DFT results

At the PBEsol level, rhombohedral Cd$_2$In$_3$AlO$_8$ [R$\bar{3}$m] shows an elastic constant C33 of 222.5 GPa, an elastic constant C44 of 47.88 GPa, a Poisson's ratio (Hill average) of 0.342, a longitudinal speed of sound in a polycrystal of 5.704 km/s, a transverse speed of sound in a polycrystal of 2.795 km/s and an elastic Debye temperature of 397.8 K. At the PBEsol level, trigonal Hf$_2$Ti$_3$N$_4$ [P$\bar{3}$m1] shows an elastic constant C33 of 431.8 GPa, an elastic constant C44 of 100.2 GPa, a Poisson's ratio (Hill average) of 0.274, a longitudinal speed of sound in a polycrystal of 6.714 km/s, a transverse speed of sound in a polycrystal of 3.748 km/s and an elastic Debye temperature of 554.5 K. According to PBEsol, hexagonal TiSn$_2$C$_3$ [P6$_3$mc] has a static dielectric constant of 18. At the HSE06 level, Hf4PtZn [Cmmm] shows a lowest optical phonon at the zone centre (negative if imaginary) of 36.66 cm⁻¹. At the r²SCAN+D3(BJ) level, tetragonal Al$_2$B$_3$N$_5$ [I$\bar{4}$m2] (at 2 GPa) shows a lowest optical phonon at the zone centre (negative if imaginary) of 222.2 cm⁻¹, a mean electronic relative permittivity of 4.491, a long-wavelength refractive index (mean over directions) of 2.119 and a birefringence (extraordinary less ordinary index) of -0.016. According to HSE06, hexagonal Ta$_3$Co$_2$In$_3$ [P$\bar{6}$2m] has a formation energy of 0.0 eV per atom. According to rVV10, InGa2Te2Se [Cm] (-1.5% biaxial strain in the (001) plane) has a volume of 31 Å³ per atom. According to HSE06, hexagonal SrPd$_5$ [P6/mmm] has a computed band gap of 0.0 eV. At the rev-vdW-DF2 level, tetragonal TiGeO$_4$ [I$\bar{4}$m2] (+2.4% biaxial strain in the (001) plane, other dimensions held) (remark: doubtful) shows a mean electron effective mass of 1.06 electron masses. According to r2SCAN, tetragonal FrRbK$_2$OBr$_2$ [I4mm] (on the lattice of FrRbK2OI2) has a mean distance to the nearest neighbour of 2.962 Å and a mean distance from the Br site to its 9 nearest neighbours of 3.797 Å. According to LDA, cubic CuSnBi [F$\bar{4}$3m] has a formation energy of 0.1 eV per atom. According to r2SCAN, rhombohedral NbSi$_3$CGe$_3$ [R3m] has a volume of 19 Å³ per atom.